Ga<sub>2</sub>S<sub>2</sub>BrI (Pmm2, #25) by r2SCAN+D3(BJ) → formation energy -0.79 eV/atom
Cd<sub>2</sub>Zn<sub>3</sub>S<sub>3</sub>Se<sub>2</sub> (Imm2, #44), +2% biaxial strain in the (010) plane by DFT-r2SCAN → computed band gap E<sub>g</sub> 1.51 eV
WRu<sub>2</sub>Ni (I4/mmm, #139), on the lattice of WCo2Ni by DFT-r2SCAN → mean nearest-neighbor separation 2.514 Å, mean bond length between the Ru site and its 12 nearest neighbours 2.528 Å
HgSbAs (P3m1, #156) by DFT-r2SCAN (remark: without LO-TO splitting) → ω<sub>max</sub>(Γ) 195 cm-1
Pt4S7Te (R3m) by DFT-HSE06 → computed band gap E<sub>g</sub> 1.47 eV
ScAuAg (I4mm, #107) by r2SCAN+SOC → density of states within about 0.2 eV of the Fermi energy 0.349 states/eV per atom, average Fermi velocity 5.626 10⁵ m/s
Nb<sub>2</sub>Pt (I4/mcm, #140), -0.8% biaxial strain in the (001) plane by DFT-PBEsol → mean atomic volume 17.2 Å3/atom
Cd4Zn2SeS3Te2 (C2), -1.5% biaxial strain in the (001) plane by DFT (LDA) → computed band gap E<sub>g</sub> 0.42 eV
CuAsS (P-3m1), on the lattice of CuAsSe by r2SCAN+SOC → density of states within about 0.2 eV of the Fermi energy 0.300 states/eV per atom
Hg2Mg2S3Se (Pmm2) by DFT-PBEsol → effective mass of electrons 0.12 mₑ
GaAl5N5P (R3) by DFT-r2SCAN → bulk modulus K 174 GPa
magnesium cyanamide (I-42d, #122) by DFT-PBEsol → mean atomic volume 13.9 Å3/atom